DFT results

Task: estimate the LAK on r2SCAN geometries result for an H atom (neighbours Zn at 1.71 Å (which has 3 O), In at 1.89 Å (4 O); nearest O at 2.59 and 2.71 Å) at interstitial H (charge -1; as H on metal; nearest metals Zn at 1.7 Å, In at 1.9 Å, Zn at 2.7 Å, In at 2.9 Å and Ga at 3.3 Å) in amorphous InGaZnO4 (remark: such values missed their lab check, which had only other elements; a learned potential made the glass; usually not the lowest form at this charge; includes a lasting rearrangement of the glass).
Answer: C_Q (e²qQ/h) of ²H 0.071 MHz and electric field gradient asymmetry parameter 0.11